Computed values

baddeleyite-type HfO2, aluminum-copper pair (Al_Hf–Cu_i), charge -1, spin 1/2, about C1 symmetry, nucleus: Hf with 7 O at 2.04 to 2.27 Å, 4.53 Å from the atom with the most spin; DD-PBE0 on HSE06 geometries (remark: this charge is never the stable one); ∫(ρ↑ − ρ↓) dV over the atom's Voronoi cell 0.015 electrons
4H-SiC [P63mc], Cl on C's site next to vanadium (V, which isn't a vacancy) on Si's site, 4H polytype, charge +1, spin 3/2, on the quasi-cubic site of C and the quasi-cubic site of Si, about Cs symmetry, nucleus: Si with 4 C at 1.85 to 1.93 Å, 2.69 Å from the atom with the most spin; PBEsol on HSE06 geometries; ∫(ρ↑ − ρ↓) dV over the atom's Voronoi cell 0.026 electrons